At the DFT (PBEsol) level, cubic Cs₂NaInF₆ (cesium sodium indium fluoride) (Fm3̄m) shows a formation energy per atom of -2.8 eV per atom.
At the r2SCAN meta-GGA level, orthorhombic LiBO₂ (Pna2₁) shows a K_0 of 41 GPa.
According to diffusion Monte Carlo on cohesion (with LDA's fixed nodes, against r²SCAN), orthorhombic BeSiN₂ has a ΔE_coh (DMC − DFT) of -0.04 eV per atom.
At the r²SCAN+rVV10 level, CoMnS2 (Pmc21) shows a formation energy ΔE_cp relative to the most competing phases of 26 meV/atom.
At the r2SCAN meta-GGA level, triclinic Cs₂Al₄O₇ (cesium aluminum oxide) (P1̄) shows a net magnetic moment μ of 0.0 μB per atom.
At the optB86b-vdW level, monoclinic LiAuI₄ (lithium gold iodide) (P2₁/c) shows an exfoliation energy (E_exf) of 19.2 meV Å⁻².
According to r2SCAN meta-GGA, hexagonal SrZnGe (strontium zinc germanide) (P6̄m2) has a ρ of 5.08 g/cc, an atomization energy per atom of 2.99 eV per atom and a density of states at the Fermi level of 0.279 per eV per atom.
According to HSE06 hybrid DFT, NaCl-type KBr has a computed minimum direct band gap of 5.68 eV. Experiment gives it a band gap of 7.6 eV.
At the DFT (PBE) level, tetragonal Zr₂TaTe₂ (zirconium tantalum telluride) (I4/mmm) shows a formation energy per atom of -0.6 eV per atom.
According to r2SCAN meta-GGA, Sr6Y2Al4O15 (C2) has a cell volume per atom of 14 Å3/atom.
At the HSE06 hybrid DFT level, monoclinic CsBi₂F₇ (cesium bismuth fluoride) (C2/m) shows a computed minimum direct band gap of 5.48 eV.
According to the RPA on formation and cohesion (on PBEsol's orbitals), cubic KClO₄ has a RPA atomization energy per atom of 2.47 eV per atom and a RPA energy of formation ΔE_f of -0.56 eV per atom. As measured, KClO4 (Pnma) has a formation enthalpy of -432.75 kJ/mol (298 K).
According to HSE06 hybrid DFT, Ba2SiO3(CO3) (P1) has a computed E_gap of 6.5 eV.
According to HSE06 hybrid DFT, CaMgTe2 (P4/nmm) has a computed minimum direct band gap of 1.41 eV.
At the HSE06 hybrid DFT level, orthorhombic Na₅CuO₂(CO₃) (Pmm2) shows a cell volume per atom of 15 Å3/atom.
According to r²SCAN+rVV10, hexagonal CeOF₂ (P6₃/mmc) has a cell volume per atom of 12 Å3/atom.